Simulation summary

formula & space group & method & result \\
\hline
Cs2CdFe3F12 & C2/m & r2SCAN+U & saturation magnetisation μ_0M_s 0.16 T \\
YCrF7 & P21/c & r2SCAN+U & saturation magnetisation μ_0M_s 0.19 T \\
CoRu4Ir4 & I4/mmm & DFT-r2SCAN & saturation magnetisation μ_0M_s 0.097 T; DOS spin polarization at EF -8 % \\
K2Na(O2)2 & Ibam & DFT-r2SCAN & saturation magnetisation μ_0M_s 0.11 T; DOS spin polarization at EF -100 % \\